Simulation summary

## amorphous In-Zn oxide (In:Zn = 5:1), O atom (bonded to 3 In and 1 Zn; 3.84 Å from the defect) at two interstitial H from a split H2 (charge 0; as one H on metal and a hydroxyl; the metals nearest to either H are In at 1.8 Å, Zn at 2.3 Å, Zn at 2.4 Å, In at 2.8 Å and In at 2.8 Å)
r2SCAN results
remark: not checked against measurements; a learned potential made the glass; with the core hole its sign may differ
ΔE_B(O 1s, initial state) with respect to the pristine-film O average: 0.09 eV
initial-state O 1s core-level shift (CLS) from the same atom's binding energy in the pristine structure: 0.16 eV

## In-Zn-O in the amorphous phase (In:Zn at. ratio 2:1), O atom (bonded to 2 In and 2 Zn; 3.24 Å from the defect) at interstitial H (charge -1; as H on metal; nearest metals Zn at 1.6 Å, Zn at 2.2 Å, Zn at 2.7 Å, In at 2.8 Å and Zn at 3.0 Å)
r2SCAN results
remark: not checked against measurements; a learned potential made the glass; usually not the lowest form at this charge; includes a lasting rearrangement of the glass; without the cell's charged background, about 0.2 eV higher per unit of positive charge; with the core hole its sign may differ
ΔE_B(O 1s, initial state) with respect to the pristine-film O average: -0.48 eV
initial-state O 1s core-level shift (CLS) from the same atom's binding energy in the pristine structure: -0.12 eV

## In-Zn-O in the amorphous phase (In:Zn at. ratio 1:3), O atom (bonded to 4 Zn; 3.98 Å from the defect) at an O vacancy holding one H (charge +1; as H on metal; the missing O was bonded to 3 In and 1 Zn; nearest metals In at 2.0 Å, In at 2.3 Å, Zn at 2.6 Å, In at 2.7 Å and In at 3.6 Å)
r2SCAN results
remark: not checked against measurements; a learned potential made the glass; without the cell's charged background, about 0.2 eV higher per unit of positive charge; with the core hole its sign may differ
ΔE_B(O 1s, initial state) with respect to the pristine-film O average: 0.11 eV
initial-state O 1s core-level shift (CLS) from the same atom's binding energy in the pristine structure: 0.35 eV

## amorphous In-Ga oxide (In:Ga = 1:1), O atom (bonded to 2 In and 1 Ga; 3.76 Å from the defect) at interstitial H (charge -1; as H on metal; nearest metals Ga at 1.8 Å, In at 1.9 Å, In at 3.0 Å, In at 3.6 Å and In at 3.7 Å)
r2SCAN results
remark: not checked against measurements; a learned potential made the glass; usually not the lowest form at this charge; includes a lasting rearrangement of the glass; without the cell's charged background, about 0.2 eV higher per unit of positive charge; with the core hole its sign may differ
ΔE_B(O 1s, initial state) with respect to the pristine-film O average: -0.69 eV
initial-state O 1s core-level shift (CLS) from the same atom's binding energy in the pristine structure: -0.49 eV

## amorphous In2O3, O atom (bonded to 4 In; 3.86 Å from the defect) at an O vacancy (charge +2; the missing O was bonded to 4 In; nearest metals In at 2.2 Å, In at 2.6 Å, In at 2.7 Å, In at 2.8 Å and In at 3.6 Å)
r2SCAN results
remark: not checked against measurements; a learned potential made the glass; includes a lasting rearrangement of the glass; without the cell's charged background, about 0.2 eV higher per unit of positive charge; with the core hole its sign may differ
ΔE_B(O 1s, initial state) with respect to the pristine-film O average: 0.57 eV
initial-state O 1s core-level shift (CLS) from the same atom's binding energy in the pristine structure: -0.01 eV

## a-InGaZnO (In:Ga:Zn = 1:1:4), O atom (bonded to 1 Ga and 3 Zn; 3.22 Å from the defect) at interstitial H (charge -1; as a hydroxyl; nearest metals Zn at 2.3 Å, Zn at 2.5 Å, Zn at 2.5 Å, Zn at 2.6 Å and Ga at 2.9 Å)
r2SCAN results
remark: not checked against measurements; a learned potential made the glass; it may ionize in a larger cell; metals trap two of the electrons, and in HSE06 such forms are almost never as stable as charge +1; includes a lasting rearrangement of the glass; without the cell's charged background, about 0.2 eV higher per unit of positive charge; with the core hole its sign may differ
ΔE_B(O 1s, initial state) with respect to the pristine-film O average: -0.16 eV
initial-state O 1s core-level shift (CLS) from the same atom's binding energy in the pristine structure: -0.14 eV

## a-InGaZnO (In:Ga:Zn = 2:3:1), O atom (bonded to 1 In, 1 Ga and 1 Zn; 3.43 Å from the defect) at an O vacancy (charge 0; the missing O was bonded to 1 In and 2 Ga; nearest metals In at 1.3 Å, Ga at 1.8 Å, Ga at 2.4 Å, In at 3.3 Å and Zn at 3.5 Å)
r2SCAN results
remark: not checked against measurements; a learned potential made the glass; with the core hole its sign may differ
ΔE_B(O 1s, initial state) with respect to the pristine-film O average: -0.05 eV
initial-state O 1s core-level shift (CLS) from the same atom's binding energy in the pristine structure: 0.05 eV

## a-InGaZnO (In:Ga:Zn = 3:1:2), O atom (bonded to 3 In and 1 Zn; 3.34 Å from the defect) at an O vacancy (charge +2; the missing O was bonded to 2 In and 1 Zn; nearest metals Zn at 2.2 Å, In at 2.3 Å, In at 2.4 Å, Zn at 2.7 Å and In at 3.0 Å)
r2SCAN results
remark: not checked against measurements; a learned potential made the glass; includes a lasting rearrangement of the glass; without the cell's charged background, about 0.2 eV higher per unit of positive charge; with the core hole its sign may differ
ΔE_B(O 1s, initial state) with respect to the pristine-film O average: -0.38 eV
initial-state O 1s core-level shift (CLS) from the same atom's binding energy in the pristine structure: 0.00 eV

## a-InGaZnO (In:Ga:Zn = 1:4:1), O atom (bonded to 2 In and 1 Ga; 2.69 Å from the defect) at an O vacancy holding one H (charge -1; as H on metal; the missing O was bonded to 1 In and 2 Ga; nearest metals In at 1.7 Å, Ga at 1.9 Å, Ga at 1.9 Å, Ga at 3.2 Å and Ga at 3.6 Å)
r2SCAN results
remark: not checked against measurements; a learned potential made the glass; metals trap two of the electrons, and in HSE06 such forms are almost never as stable as charge +1; without the cell's charged background, about 0.2 eV higher per unit of positive charge; with the core hole its sign may differ
ΔE_B(O 1s, initial state) with respect to the pristine-film O average: -0.31 eV
initial-state O 1s core-level shift (CLS) from the same atom's binding energy in the pristine structure: -0.18 eV

## In-Zn-O in the amorphous phase (In:Zn at. ratio 1:5), O atom (bonded to 1 In and 3 Zn; 2.20 Å from the defect) at interstitial H (charge +1; as a hydroxyl; nearest metals In at 2.5 Å, Zn at 2.5 Å, Zn at 2.6 Å, Zn at 2.8 Å and Zn at 2.8 Å)
r2SCAN results
remark: not checked against measurements; a learned potential made the glass; includes a lasting rearrangement of the glass; without the cell's charged background, about 0.2 eV higher per unit of positive charge; with the core hole its sign may differ
ΔE_B(O 1s, initial state) with respect to the pristine-film O average: -0.20 eV
initial-state O 1s core-level shift (CLS) from the same atom's binding energy in the pristine structure: -0.07 eV

## amorphous In-Ga-Zn oxide (In:Ga:Zn = 2:1:2), O atom (bonded to 2 In, 1 Ga and 1 Zn; 3.95 Å from the defect) at an O vacancy (charge +2; the missing O was bonded to 2 In and 1 Zn; nearest metals In at 1.7 Å, In at 2.4 Å, Zn at 2.8 Å, Ga at 3.1 Å and Zn at 3.5 Å)
r2SCAN results
remark: not checked against measurements; a learned potential made the glass; without the cell's charged background, about 0.2 eV higher per unit of positive charge; with the core hole its sign may differ
ΔE_B(O 1s, initial state) with respect to the pristine-film O average: 0.38 eV
initial-state O 1s core-level shift (CLS) from the same atom's binding energy in the pristine structure: -0.05 eV

## In-Ga-O in the amorphous phase (In:Ga at. ratio 1:5), O atom (bonded to 1 In and 2 Ga; 3.89 Å from the defect) at an O vacancy (charge 0; the missing O was bonded to 1 In and 2 Ga; nearest metals Ga at 1.5 Å, In at 1.8 Å, Ga at 2.3 Å, Ga at 3.2 Å and Ga at 3.4 Å)
r2SCAN results
remark: not checked against measurements; a learned potential made the glass; with the core hole its sign may differ
ΔE_B(O 1s, initial state) with respect to the pristine-film O average: -0.46 eV
initial-state O 1s core-level shift (CLS) from the same atom's binding energy in the pristine structure: -0.18 eV